r2SCAN+rVV10 with HSE06 band edges gives Sn on Ga's site in zinc-blende GaSb (F-43m) (in the growth that favours it most) (remark: further charges may be stable) a formation energy with Fermi level in mid gap of 0.46 eV.

r2SCAN with HSE06 band edges gives a Ni-for-Ga substitution (Ni_Ga) in ordered Ga0.5Al0.5P (P-4m2) (growth conditions most conducive to defect formation) a formation energy with Fermi level in mid gap of 1.60 eV.

r2SCAN+rVV10 with HSE06 band edges gives an In-for-Cd substitution (In_Cd) in CdKSb (P4/nmm) (growth conditions most conducive to defect formation) (remark: further charges may be stable) a formation energy with Fermi level in mid gap of 0.11 eV.

r2SCAN+rVV10 with HSE06 band edges predicts that H in an interstitial position (H_i) in GaIn2BiS6 (P21/m) (growth conditions most conducive to defect formation) has a formation energy with Fermi level in mid gap of 0.96 eV.

r2SCAN with HSE06 band edges gives a F-for-S substitution (F_S) in In2CuAgS4 (I-42m) (growth conditions most conducive to defect formation) a formation energy with Fermi level in mid gap of 0.93 eV.

r2SCAN with HSE06 band edges gives H in an interstitial position (H_i) in AlGaO3 (Pna21) (growth conditions most conducive to defect formation) a formation energy with Fermi level in mid gap of 0.17 eV.

r2SCAN with HSE06 band edges predicts that F on O's site in SnGe3O8 (Immm) (site 4j at 0.5 0 0.31, in the growth that favours it most) (remark: further charges may be stable) has a formation energy with Fermi level in mid gap of -0.68 eV.

r2SCAN with HSE06 band edges gives H in an interstitial position (H_i) in Pt2BaP3 (P21/c) (growth conditions most conducive to defect formation) a formation energy with Fermi level in mid gap of 0.76 eV.

r2SCAN+rVV10 with HSE06 band edges gives a Ba antisite on the Y site (Ba_Y) in GaYBa2Te5 (Cmc21) (growth conditions most conducive to defect formation) (remark: further charges may be stable) a formation energy with Fermi level in mid gap of 1.07 eV.

r2SCAN with HSE06 band edges gives an O-for-N substitution (O_N) in Al2GaN3 (Cm) (Wyckoff 2a (0.18, 0, 0.48), at the chemical potential limit that most favors the defect) (remark: further charges may be stable) a formation energy with Fermi level in mid gap of 0.41 eV.

r2SCAN+rVV10 with HSE06 band edges predicts that a Cd self-interstitial (Cd_i) in ordered Hg0.25Cd0.75Se (P-43m) (growth conditions most conducive to defect formation) (remark: further charges may be stable) has a formation energy with Fermi level in mid gap of 0.75 eV.

r2SCAN with HSE06 band edges predicts that H in an interstitial position (H_i) in AlSiO3 (P-31m) (growth conditions most conducive to defect formation) has a formation energy with Fermi level in mid gap of 2.66 eV.